Calculated properties

| crystal | space group | functional | result |
|---|---|---|---|
| Pt2CoAl3 | P4/mmm | HSE06 | c33 274.7 GPa; c44 81.15 GPa; Hill-averaged Poisson ratio 0.318; longitudinal sound velocity v_l (polycrystalline) 5.337 km s⁻¹; speed of sound (shear waves, polycrystal) 2.758 km s⁻¹; Debye temperature from elastic constants 388.3 K |
| tetragonal ZrIrNiSi2 | I-4m2 | HISS | c33 410.4 GPa; c44 101.9 GPa; Hill-averaged Poisson ratio 0.280; longitudinal sound velocity v_l (polycrystalline) 6.352 km s⁻¹; speed of sound (shear waves, polycrystal) 3.514 km s⁻¹; Debye temperature from elastic constants 481.3 K |
| tetragonal LaRhGe | P4/nmm | HSE06 | c33 50.32 GPa; c44 35.42 GPa; Hill-averaged Poisson ratio 0.208; longitudinal sound velocity v_l (polycrystalline) 3.888 km s⁻¹; speed of sound (shear waves, polycrystal) 2.361 km s⁻¹; Debye temperature from elastic constants 275.7 K |
| tetragonal Hf4NiCu | P4/mmm | HSE06 | c33 176.2 GPa; c44 63.93 GPa; Hill-averaged Poisson ratio 0.290; longitudinal sound velocity v_l (polycrystalline) 4.082 km s⁻¹; speed of sound (shear waves, polycrystal) 2.221 km s⁻¹; Debye temperature from elastic constants 279.1 K |
| trigonal GeGaAsSe | P3m1 | rev-vdW-DF2 | c33 25.87 GPa; c44 14.74 GPa; Hill-averaged Poisson ratio 0.228 |
| tetragonal CaZn2Ag2 | I4/mmm | PBEsol | c33 103.5 GPa; c44 27.00 GPa; direction-averaged ω_p 6.534 eV; Drude ħω_p (ab-plane component) 6.398 eV; bare c-axis plasma frequency ω_p,c 6.798 eV; direction-averaged ρλ 10.27 10⁻¹⁶ Ω m² |
| tetragonal Ta4WV | P4/mmm | PBEsol | c33 318.6 GPa; c44 61.17 GPa; Hill-averaged Poisson ratio 0.365; longitudinal sound velocity v_l (polycrystalline) 4.370 km s⁻¹; speed of sound (shear waves, polycrystal) 2.013 km s⁻¹; Debye temperature from elastic constants 264.9 K |
| rhombohedral CsAlC2O6 | R-3 | PBEsol | c33 71.04 GPa; c44 16.99 GPa; Hill-averaged Poisson ratio 0.281; longitudinal sound velocity v_l (polycrystalline) 5.474 km s⁻¹; speed of sound (shear waves, polycrystal) 3.021 km s⁻¹; Debye temperature from elastic constants 426.0 K |
| Ta2WN3 | P-62c | HSE06 | c33 660.5 GPa; c44 176.2 GPa; Hill-averaged Poisson ratio 0.305; longitudinal sound velocity v_l (polycrystalline) 6.104 km s⁻¹; speed of sound (shear waves, polycrystal) 3.235 km s⁻¹; Debye temperature from elastic constants 482.9 K |
| tetragonal ZnAgSb | P4/nmm | PBEsol | c33 122.3 GPa; c44 5.92 GPa; Hill-averaged Poisson ratio 0.443; longitudinal sound velocity v_l (polycrystalline) 3.253 km s⁻¹; speed of sound (shear waves, polycrystal) 1.042 km s⁻¹; Debye temperature from elastic constants 130.7 K |
| hexagonal Hf4ZnSnO2 | P-6m2 | PBEsol | c33 214.3 GPa; c44 55.44 GPa; Hill-averaged Poisson ratio 0.345; longitudinal sound velocity v_l (polycrystalline) 4.148 km s⁻¹; speed of sound (shear waves, polycrystal) 2.016 km s⁻¹; Debye temperature from elastic constants 268.9 K |
| tetragonal Ti4IrAu | P4/mmm | PBEsol | c33 187.0 GPa; c44 107.2 GPa; Hill-averaged Poisson ratio 0.309; longitudinal sound velocity v_l (polycrystalline) 5.107 km s⁻¹; speed of sound (shear waves, polycrystal) 2.683 km s⁻¹; Debye temperature from elastic constants 356.2 K |